DFT results

Compound  Symmetry  System  Theory  Remark  Surface energy [J m-2]
(2 0 -1)-oriented Li7BiS2 surface  C2/m  -  DFT-r2SCAN  -  0.47
(3 3 2)-oriented Hf4GaGe surface  I422  -  DFT-r2SCAN  -  2.12
(03-32)-oriented Mg3Ga2Te4O18 surface  P321  -  DFT-r2SCAN  -  1.45
(11-20)-oriented Ca6PtGa2 surface  P-62m  -  DFT-r2SCAN  -  0.57
(1 2 1)-oriented Nb2Fe2GeSi surface  Pmc21  -  DFT-r2SCAN  -  2.14
(4-3-11)-oriented La6Cu7Sb8 surface  R3  -  DFT-r2SCAN  -  0.92
(1 0 1)-oriented Ba3CoO5 surface  P4/ncc  -  r2SCAN+rVV10  -  0.91
NbSbO5  Cc  (100) surface  r2SCAN+rVV10  may be polar  1.45
(0 1 0)-oriented CoAu4Al4 surface  Cmmm  nonmagnetic calculation  DFT-r2SCAN  -  0.99
RhIrP  P4/nmm  (102) surface  DFT-r2SCAN  -  2.13
Sb(BF4)F4  Cmcm  (021) surface  r2SCAN+rVV10  -  0.13
Cu2MnN2  R-3m  (11-20) surface  DFT-r2SCAN  -  0.99
(11-21)-oriented Ba3Th3MoSb2 surface  P-62m  -  DFT-PBEsol  -  0.67
(1 0 2)-oriented Ga2GeS surface  I-42d  -  DFT-r2SCAN  -  0.72
(30-31)-oriented CaCu5-type lanthanum pentanickel surface  -  -  DFT-r2SCAN  -  1.86
NdGaCl4  I41/amd  (001) surface  r2SCAN+rVV10  -  0.27
(11-20)-oriented U2Co3Be surface  P63/mmc  nonmagnetic calculation  DFT-PBEsol  -  2.77
(0 1 0)-oriented Ag5Pb3Zn8In(AsO4)12 surface  C2  -  DFT-r2SCAN  may be polar  0.71
(1 0 -1)-oriented K3Ba(CN2)(OCN)3 surface  P1  -  DFT-r2SCAN  -  0.28
(1 0 0)-oriented spinel Y2CdSe4 surface  -  -  r2SCAN+rVV10  -  0.69
Ac3BiO  Pm-3m  (100) surface  r2SCAN+rVV10  perhaps lowered by a distortion  0.62
(1 0 1)-oriented RhGeRuTe3 surface  P21  -  r2SCAN+rVV10  -  0.94
(0 0 1)-oriented CdZn3In2Al2As4S4 surface  P1  -  DFT-r2SCAN  -  0.55
Cs5Ge3  P-4b2  (100) surface  DFT-r2SCAN  -  0.11